When a neutral S vacancy in Zn3TeS2 [Cc] is calculated with r2SCAN+rVV10, the change of the net moment by a vacancy is 0.00 μB.
We ran HSE06 with spin-orbit coupling where it matters, averaged at 300 K, over all directions on In2MgN2 [R-3m] and found that its mean hole mass in HSE06 is 0.53 mₑ.
We ran r2SCAN meta-GGA on a (102)-oriented surface of AuCu7N16P8 [I-4] (remark: may be polar) and found that its surface energy is 1.46 J/m2.
We ran r2SCAN meta-GGA on Co10SnB3 [Fm-3m] and found that its volume is 10.2 Å³/atom.
When Hf2N3Sc [P-3m1] is calculated with r2SCAN, for its lowest face, the surface energy is 1.64 J/m² and the work function is 1.93 eV.
We ran HSE06+D3 on Cu2GeSeTe3Zn [Cm] and found that its volume is 24.8 Å³/atom.
When S3Sr2Zn [Pnma] is calculated with r2SCAN+rVV10, the bulk modulus is 55 GPa.
When the (101) surface of ε-Ti2N [P42/mnm] is calculated with DFT (PBEsol), the work function is 3.08 eV.
We ran the study of doping limits (r2SCAN, against HSE06's band edges) on Ga2O9Y4 [P21/c] and found that its n-type doping limit below the conduction-band bottom is 1.14 eV and its p-type doping limit above the valence-band top is 1.28 eV.
When Mo3O12Rb2Zn2 [P21/c] is calculated with r2SCAN+U, the energy of formation is -2.02 eV/atom.
When a (10-10)-oriented surface of CuHf5Sb3 [P63/mcm] is calculated with r2SCAN meta-GGA, the adsorption energy of F by r2SCAN is -2.494 eV.
When Ag2La2Sn3 [Cmcm] is calculated with r2SCAN+rVV10, the energy of formation is -0.68 eV/atom.
When MoN4Zn3 [Pmn21] is calculated with DD-RSH-CAM with spin-orbit coupling, the calculated excess of the least direct gap over the band gap by DD-RSH-CAM is 0.24 eV.
We ran r2SCAN+U on Gd7O26Ti8 [P1] and found that its energy of a vacancy of O in a face is 4.18 eV.
We ran r2SCANh on PbMg7Hg8O16 [C2/m] and found that its calculated band gap is 1.85 eV.
When AgNi6Y12 [Im-3] is calculated with r2SCAN meta-GGA, the density is 5.55 g/cm³, the energy above competing phases is 15 meV/atom, the cohesive energy is 4.49 eV/atom and the states at Fermi level is 0.92 per eV per atom.
When Y2W2O7 [C2/m] is calculated with r2SCAN+U, the bulk modulus is 194 GPa.
When O16S15SeZn32 [I-4] is calculated with r2SCANh, the net moment is 0.00 μB/atom.
When Hf5C4O [I4/m] is calculated with r2SCAN meta-GGA, the energy of formation is -1.49 eV/atom.
When NaS3Tl [Cm] is calculated with HSE06 with spin-orbit coupling, the calculated band gap is 1.72 eV.
We ran r2SCAN meta-GGA on BHf3N2 [Immm] and found that its bulk modulus is 241 GPa.
We ran r2SCAN+rVV10 on NiIn3 [Pnma] and found that its energy of the cheapest swap of two unlike atoms is 1.42 eV.
We ran the study of adsorption in HSE06 (starting from r2SCAN's structures) on a (210)-oriented surface of GeIn2MgN4 [Pmn21] (slab: large) and found that its adsorption energy of H by HSE06 is -1.64 eV.
We ran r2SCAN meta-GGA on Ti3SnN [Cmcm] and found that its shear modulus is 70 GPa and its Young's modulus is 182 GPa.